| Formula | Symmetry | Case | Functional | Remark | Result |
|---|---|---|---|---|---|
| In adatom on Ru(10-10) | - | - | transition-state theory on PBEsol | the same calculation in r2SCAN+rVV10 missed its lab check on barriers; only a scale, as the barrier is under 3 kT | rate constant k_hop(400 °C) per path, easiest direction 1.4e+11 s⁻¹ |
| Mo | Im-3m | Al-P pair (Al on Mo's site and P on Mo's site), 108-site supercell | PBEsol on rescaled r2SCAN geometries | not checked against measurements; may not be converged with the k-mesh; only an order of magnitude, with no vibrational entropy | log₁₀ K_pair at 100 °C (dilute-limit equilibrium ratio of pair concentration to the product of isolated-solute concentrations, all per host atom) 1.8; log₁₀ K_pair at 400 °C (dilute-limit equilibrium ratio of pair concentration to the product of isolated-solute concentrations, all per host atom) 1.6 |
| the gas-phase reaction Ru(C2H5)Cp(CO)2 + cyclo[OSiH2OSiH2OSiH2OSiH2] → Ru(OSiH2OSiH2OSiH2OSiH2CH2CH3)Cp(CO)2 | - | second reactant: a molecular model of a siloxane ring of four Si; surface modeled: silica | transition-state theory with Eckart tunneling on PBE0-D3(BJ)//ωB97X-D3(BJ) | not checked against measurements | log10 of the high-pressure-limit rate constant (cm³ molecule⁻¹ s⁻¹) at 100 °C -48.8; log10 of the high-pressure-limit rate constant (cm³ molecule⁻¹ s⁻¹) at 200 °C -42.0; log10 of the high-pressure-limit rate constant (cm³ molecule⁻¹ s⁻¹) at 300 °C -37.6; log10 of the high-pressure-limit rate constant (cm³ molecule⁻¹ s⁻¹) at 400 °C -34.5 |
| amorphous phase of In-Ga-Zn-O with 1:3:6 cation stoichiometry | - | Ga atom (bonded to 4 O; 2.89 Å from the defect) at an O vacancy holding two H (charge +2; as one H on metal and a hydroxyl; the missing O was bonded to 2 Ga and 1 Zn; nearest metals Ga at 1.8 Å, Ga at 1.9 Å, Zn at 2.6 Å, Zn at 3.2 Å and Ga at 3.4 Å) | HSE06 on r2SCAN geometries | such values missed their lab check; a learned potential made the glass | ⁷¹Ga NMR quadrupolar coupling parameter C_Q 20.8 MHz |
| monoclinic ZrO2 | P21/c | (Al_{Zr}–Ge_{Zr}) defect complex, charge state -1 | r2SCAN meta-GGA | - | net atomic charge from Bader analysis for one Zr atom 3.9 Å from the center of the defect 2.65 e; net atomic charge from Bader analysis for one Zr atom 4.1 Å from the center of the defect 2.66 e; net atomic charge from Bader analysis for one O atom 4.5 Å from the center of the defect -1.30 e |
| AlN(0001), with three F for every four top Al atoms | - | F atom (bonded to 2 Al of the surface) of reacted CF2 (split into C (on Al and N) and 2 × F (on Al)), coverage 1.00 per nm² | r2SCAN+rVV10 | the slab has an unscreened polarization field; other products may be lower | shortest F–Al bond length to the surface 1.81 Å; maximum F–Al bond distance to the substrate 1.87 Å; vertical distance above the highest heavy atom of the adsorbate-free surface -2.6 Å |
| amorphous phase of In-Ga-Zn-O with 2:3:1 cation stoichiometry | - | O atom (bonded to 2 In and 1 Ga; 3.30 Å from the defect) at an O vacancy holding one H (charge -1; as H on metal; the missing O was bonded to 3 In and 1 Ga; nearest metals Ga at 2.0 Å, In at 2.3 Å, In at 2.3 Å, In at 2.4 Å and Ga at 2.8 Å) | LAK on r2SCAN geometries | such values missed their lab check; a learned potential made the glass; it may ionize in a larger cell; metals trap two of the electrons, and in HSE06 such forms are almost never as stable as charge +1; includes a lasting rearrangement of the glass | ¹⁷O quadrupole coupling constant (C_Q) 4.93 MHz |
| amorphous phase of In-Ga-Zn-O with 1:1:4 cation stoichiometry | - | Zn atom (with a share of the trapped electrons; neighbours O at 1.98, 2.04 and 2.13 Å; nearest metal Ga at 2.56 Å; 1.64 Å from the defect) at an O vacancy with one H 2.1 Å away (charge -1; as H on metal; the missing O was bonded to 1 Ga and 2 Zn; the metals nearest to the vacant site are Ga at 1.5 Å, Zn at 1.6 Å, Zn at 1.9 Å, Ga at 3.3 Å and Zn at 3.4 Å) | LAK on r2SCAN geometries | such values missed their lab check; a learned potential made the glass; it may ionize in a larger cell; metals trap two of the electrons, and in HSE06 such forms are almost never as stable as charge +1 | ⁶⁷Zn quadrupolar coupling constant C_Q -19.4 MHz; asymmetry parameter of the nuclear quadrupole interaction 0.79 |
| In-Zn-O in the amorphous phase (In:Zn at. ratio 1:3) | - | O atom (bonded to 3 In and 1 Zn; 3.24 Å from the defect) at an O vacancy (charge +2; the missing O was bonded to 1 In and 3 Zn; nearest metals Zn at 2.2 Å, Zn at 2.4 Å, Zn at 2.4 Å, In at 2.6 Å and Zn at 3.1 Å) | HSE06 on r2SCAN geometries | such values missed their lab check; a learned potential made the glass | ¹⁷O quadrupole coupling constant (C_Q) -2.08 MHz |
| FE Hf0.5Zr0.5O2(001) (Pca2_1) between Si-terminated CoSi2(001) plates with no voltage across them | - | 8 cation planes thick, ordered alloy, fluorite-type CoSi2 strained to fit the film, abrupt single-domain model, polarization counted from cubic fluorite, with 1/2 O removed and 1/2 F added for each outermost cation at its top interface, polarized toward the top interface | RPBE on r2SCAN+rVV10 geometries | not checked against measurements; the electrode is strained by up to 5.1% | out-of-plane internal field E_int in the film (positive if parallel to the polarization) 1.4 MV/cm |
| bare Si(100) p(2x2) slab with tilted dimers | - | one impact of a neutral 50 eV Xe atom, perpendicular impact, aimed 1.79 Å laterally from a surface Si at the very top and 0.84 Å from a deeper Si 1.4 Å beneath the top, 0 K slab, at the instant of greatest force on the projectile | r2SCAN+rVV10 on r2SCAN geometries | not checked against measurements; one trajectory, not a mean | potential energy with respect to the substrate at rest and the projectile at infinite separation 10.70 eV |
| rutile SnO2, clean (110) surface | - | ordered monolayer of C6H6O (R-OH → RO* + H*, R = phenyl, H* on a surface anion), grafting density 2.33 molecules/nm², 1 per simulation cell | rev-vdW-DF2 | sensitive to the slab's thickness | mean molecule–substrate bond count 1 per molecule; bond distance between the adsorbate O and the surface Sn 2.11 Å |